DFT results

compound & space group & method & density [g/cc] & E$_{compound}$ − E$_{competing}$ phases [meV atom⁻¹] & E$_{coh}$ [eV per atom] & density of states at the Fermi level [per eV per atom] \\
\hline
Ti$_{2}$V$_{2}$Co intermetallic & No. 139 & r²SCAN+rVV10 & 6.18 & 13 & 5.09 & 1.07 \\